First-principles data

formula, symmetry, method, result
Ru-Pt-Pd compound RuPt4Pd3, "I4/mmm, no. 139", mBEEF, "near-Fermi-level density of states (DOS, window half-width ≈ 0.2 eV) 1.485 states/eV per atom"
Ta-W-Cu compound Ta2WCu, "P4/mmm, no. 123", OFR2, "near-Fermi-level density of states (DOS, window half-width ≈ 0.2 eV) 0.877 states/eV per atom; mean magnitude of the group velocity on the Fermi surface 3.070 10⁵ m/s"